DFT results

We ran optB88-vdW//r2SCAN+rVV10 on (diisopropylamino)silane adsorbed on Ru (0001), bare (surface cell area 1.01 nm²) (remark: not checked against measurements; a lower, reacted state exists) and found that its molecular adsorption energy (negative if bound) is -0.94 eV.
We ran r2SCAN+rVV10 on tetrakis(dimethylamido)molybdenum adsorbed on a full inhibitor layer of aniline (bound by aniline + OH* → C6H6N* + H2O; 4.5 per nm²) on OH-terminated amorphous Al₂O₃ (7.2 OH nm⁻²) (surface cell area 1.11 nm²) (remark: not checked against measurements; one patch of a glass that a learned potential made; the slab has a lower form) and found that its molecular adsorption energy (negative if bound) is -0.67 eV.
We ran RPBE//r2SCAN+rVV10 on H2 adsorbed on TiN(111) surface with 1 ML of F at the lattice positions of the next N layer (surface cell area 0.93 nm²) (remark: not checked against measurements) and found that its molecular adsorption energy (negative if bound) is 0.01 eV.
We ran r2SCAN+rVV10 on tetrakis(dimethylamido)hafnium adsorbed on a full inhibitor layer of isopropanol (bound by iPrOH → C3H7O* + ½ H2; 4.0 per nm²) on W (110), bare (surface cell area 1.48 nm²) (remark: not checked against measurements) and found that its molecular adsorption energy (negative if bound) is -0.74 eV.
We ran optB88-vdW//r2SCAN+rVV10 on (cyclopentadienyl)tris(dimethylamido)hafnium adsorbed on amorphous SiO2 with 4.1 OH per nm² (1.45 nm² cell) (remark: not checked against measurements; one patch of a glass that a learned potential made; the slab has a lower form) and found that its molecular adsorption energy (negative if bound) is -1.51 eV.
When dicarbonyl(cyclopentadienyl)(ethyl)ruthenium adsorbed on OH- and NH-terminated β-Si₃N₄(0001) (6.0 OH/nm², 6.0 NH/nm²) (surface cell area 1.50 nm²) is calculated with rev-vdW-DF2//r2SCAN+rVV10 (remark: not checked against measurements; the slab has a lower form), the molecular adsorption energy (negative if bound) is -0.57 eV.
We ran HSE06-D3(BJ)//r2SCAN+rVV10 on H2O adsorbed on a full inhibitor layer of acetylacetone (enol) (bound by Hacac + OH* → C5H7O2* + H2O; 2.0 per nm²) on amorphous TiO2 with 4.1 OH per nm² (1.46 nm² cell) (remark: r2SCAN+rVV10 missed its lab check on layers' densities and losses; one patch of a glass that a learned potential made) and found that its molecular adsorption energy (negative if bound) is -0.65 eV.
When MoCl5 adsorbed on a full inhibitor layer of CF3COOH (bound by CF3COOH → C2OF3* + O* + ½ H2; 3.9 per nm²) on bare Mo(110) (1.54 nm² cell) is calculated with optB88-vdW//r2SCAN+rVV10 (remark: not checked against measurements), the molecular adsorption energy (negative if bound) is -0.83 eV.
When tricarbonyl(trimethylenemethane)ruthenium adsorbed on a full inhibitor layer of trichloro(propyl)silane (bound by Si(nPr)Cl3 → SiC3H7Cl2* + Cl*; 2.0 per nm²), less one molecule per cell, on Cu (111), bare (surface cell area 1.48 nm²) is calculated with r2SCAN+rVV10 (remark: not checked against measurements), the molecular adsorption energy (negative if bound) is -1.22 eV.
We ran rev-vdW-DF2//r2SCAN+rVV10 on MoCl5 adsorbed on a full inhibitor layer of trimethoxy(propyl)silane (bound by Si(nPr)(OMe)3 → SiC5H13O2* + CH3O*; 1.3 per nm²), less one molecule per cell, on clean (001) surface of C54-TiSi₂ (surface cell area 1.57 nm²) (remark: not checked against measurements; the slab has a lower form) and found that its molecular adsorption energy (negative if bound) is -7.50 eV.
When bis(ethylcyclopentadienyl)ruthenium adsorbed on a full inhibitor layer of butylphosphonic acid (bound by BuPO3H2 + OH* → PC4H10O3* + H2O; 4.7 per nm²) on OH-terminated amorphous Ta₂O₅ (4.7 OH nm⁻²) (surface cell area 1.27 nm²) is calculated with optB88-vdW//r2SCAN+rVV10 (remark: not checked against measurements; one patch of a glass that a learned potential made; the slab has a lower form), the molecular adsorption energy (negative if bound) is -0.95 eV.
When HfCl4 adsorbed on a full inhibitor layer of acetic acid (bound by AcOH + OH* → C2H3O2* + H2O; 3.4 per nm²) on OH-terminated a-WO₃ (4.1 OH/nm²) as a model for tungsten native oxide (surface cell area 1.46 nm²) is calculated with rev-vdW-DF2//r2SCAN+rVV10 (remark: not checked against measurements; one patch of a glass that a learned potential made), the molecular adsorption energy (negative if bound) is -1.14 eV.
We ran HSE06-D3(BJ)//r2SCAN+rVV10 on tetrakis(dimethylamido)molybdenum adsorbed on hydroxylated monoclinic ZrO2(-111), with 4.5 bridging OH per nm² (1.33 nm² cell) (remark: not checked against measurements; includes a rearrangement of the surface) and found that its molecular adsorption energy (negative if bound) is -1.82 eV.
We ran r2SCAN+rVV10 on H2O adsorbed on a full inhibitor layer of bis(dimethylamino)dimethylsilane (bound by SiMe2(NMe2)2 → SiC6H17N2* + ½ H2; 0.7 per nm²) on Co (0001), bare (surface cell area 1.47 nm²) (remark: this method missed its lab check on layers' densities and losses) and found that its molecular adsorption energy (negative if bound) is -0.49 eV.
We ran rev-vdW-DF2//r2SCAN+rVV10 on isopropoxodimethylaluminium adsorbed on OH-terminated amorphous HfO₂ (6.7 OH nm⁻²) (surface cell area 1.19 nm²) (remark: not checked against measurements; includes a rearrangement of the surface; one patch of a glass that a learned potential made) and found that its molecular adsorption energy (negative if bound) is -2.30 eV.
We ran rev-vdW-DF2//r2SCAN+rVV10 on H2 adsorbed on Rh (111), bare (surface cell area 0.99 nm²) (remark: this method missed its lab check on desorption; its electronic state is in doubt; r2SCAN+rVV10's magnetism here may be an artefact; the adsorbed molecule has a nearly broken bond) and found that its molecular adsorption energy (negative if bound) is -0.45 eV.